Simulation summary

## ordered RuAl0.5Ga0.5 (#123)
PET-OMat-S (machine-learned potential) results
remark: without LO-TO splitting
top zone-centre optical mode: 316 1/cm

## HfAl2Mn3 (#123)
PET-OMat-S (machine-learned potential) results
remark: doubtful: it relaxed to a cell whose proportions differ from the given one's by over 8%; without LO-TO splitting
top zone-centre optical mode: 304 1/cm

## Rb2Cd2H4ClF (#139)
rVV10 results
remark: without LO-TO splitting
top zone-centre optical mode: 1046 1/cm

## SrHg2In2 (#139)
r2SCAN results
remark: without LO-TO splitting
top zone-centre optical mode: 125 1/cm

## LaCuS2 (#156), under +2.25% shear between [0001] and [1-100]
r2SCAN results
remark: without LO-TO splitting
top zone-centre optical mode: 321 1/cm

## RbI2 (#139)
PBEsol results
remark: without LO-TO splitting
top zone-centre optical mode: 161 1/cm

## Mn8SeTe7 (P3m1), on the lattice of Zn8SeTe7
r2SCAN results
remark: without LO-TO splitting
top zone-centre optical mode: 259 1/cm

## TaNbMoP3 (#8)
PET-MAD-S 1.6 (machine-learned potential) results
remark: without LO-TO splitting
top zone-centre optical mode: 382 1/cm

## SnGeS4 (I-4), +4.5% biaxial strain in the (100) plane
LDA results
remark: without LO-TO splitting
top zone-centre optical mode: 378 1/cm

## SrTiSb (#139), +0.5% (110) biaxial strain
r2SCAN results
remark: without LO-TO splitting
top zone-centre optical mode: 218 1/cm

## HfSnSe2Te2 (#12), +2% biaxial strain in (100), no Poisson relaxation
rVV10 results
remark: without LO-TO splitting
top zone-centre optical mode: 172 1/cm

## MgCu2GeTe3Se (#8)
PET-OMat-S (machine-learned potential) results
remark: without LO-TO splitting
top zone-centre optical mode: 264 1/cm

## Co2GaGe2 (#164)
r2SCAN results
remark: without LO-TO splitting
top zone-centre optical mode: 306 1/cm

## ZnAsS3 (C2/m), +0.5% biaxial strain in the (001) plane
r2SCAN+D3(BJ) results
remark: without LO-TO splitting
top zone-centre optical mode: 423 1/cm

## MoPt2Cu (#123)
EAM (force field) results
remark: without LO-TO splitting
top zone-centre optical mode: 209 1/cm

## Ta3Ir (#223)
HSE06 results
remark: without LO-TO splitting
top zone-centre optical mode: 286 1/cm

## InSnSb (#156)
LDA results
remark: without LO-TO splitting
top zone-centre optical mode: 124 1/cm

## Ba6SrCa2Zn3 (Cmm2), +3% biaxial strain in the (001) plane, other dimensions held
PBEsol results
remark: without LO-TO splitting
top zone-centre optical mode: 138 1/cm

## Mg4As2O (#139)
MACE-MPA-0 (machine-learned potential) results
remark: without LO-TO splitting
top zone-centre optical mode: 436 1/cm

## W2NbB2 (#127)
PBEsol results
remark: without LO-TO splitting
top zone-centre optical mode: 594 1/cm

## Pb2ZnS3 (#71)
PBEsol results
remark: without LO-TO splitting
top zone-centre optical mode: 256 1/cm

## RbHS (I4/m), on the lattice of CsHS
r2SCAN results
remark: without LO-TO splitting
top zone-centre optical mode: 2557 1/cm

## MgCdPd3Si (#160)
MACE-MPA-0 (machine-learned potential) results
remark: without LO-TO splitting
top zone-centre optical mode: 330 1/cm

## L12 NbRu3, uniaxially strained by -1% along [001]
r2SCAN results
remark: without LO-TO splitting
top zone-centre optical mode: 204 1/cm